Computed values

With transition-state theory on rev-vdW-DF2//r2SCAN+rVV10, we obtain for the reaction [C4H9S]* + Ru(tmm)(CO)3 → [C4H9S]Ru(tmm)(CO)2* + CO (Ru(tmm)(CO)3 = tricarbonyl(trimethylenemethane)ruthenium) at a full inhibitor layer of butanethiol (bound by BuSH → C4H9S* + ½ H2; 5.0 per nm²) on 0.50 ML O/Mo(110) in the (2×1) phase (3-fold hollow sites) (1.82 nm² cell, gas at 10 Pa) (remark: not checked against measurements; from a constrained structure, not a true saddle; with estimated vibrations) a log k (base 10, k in s⁻¹) for the surface reaction from the adsorbed state at 250 °C of -20.3.

Calculations on the reaction HfCp(OMe)3 → Hf(C5H5)(OMe)2* + OMe* (HfCp(OMe)3 = (cyclopentadienyl)trimethoxohafnium) at a full inhibitor layer of aniline (bound by aniline → C6H6N* + ½ H2; 2.7 per nm²) on bare W(110) (1.48 nm² cell, gas at 10 Pa) with transition-state theory on optB88-vdW//r2SCAN+rVV10 (remark: not checked against measurements; from a constrained structure, not a true saddle; with estimated vibrations) yield a log k (base 10, k in s⁻¹) for the surface reaction from the adsorbed state at 250 °C of -21.3.

With transition-state theory on rev-vdW-DF2//r2SCAN+rVV10, we obtain for the reaction HfCp(NMe2)3 → Hf(C5H5)(NMe2)2* + NMe2* (HfCp(NMe2)3 = (cyclopentadienyl)tris(dimethylamido)hafnium) on hydroxylated monoclinic HfO2(-111), with 2.3 terminal OH and 2.3 bridging OH per nm² (1.31 nm² cell, gas at 10 Pa) (remark: this method missed its lab check on sticking probabilities; with estimated vibrations) a log k (base 10, k in s⁻¹) for the surface reaction from the adsorbed state at 250 °C of 9.5.

With transition-state theory on HSE06-D3(BJ)//r2SCAN+rVV10, we obtain for the reaction O-[C8H11O2Si]* + MoO2Cl2 → O-MoOCl2(O[C8H11O2Si])* at a full inhibitor layer of trimethoxy(phenyl)silane (bound by SiPh(OMe)3 + H* → SiC8H11O2* + CH4O; 1.8 per nm²) on amorphous Al2O3 with 7.2 OH per nm² (1.11 nm² cell, gas at 10 Pa) (remark: not checked against measurements; a higher saddle may lie on the way; an unconfirmed saddle; one patch of a glass that a learned potential made; the slab has a lower form; with estimated vibrations) a log k (base 10, k in s⁻¹) for the surface reaction from the adsorbed state at 400 °C of 10.2.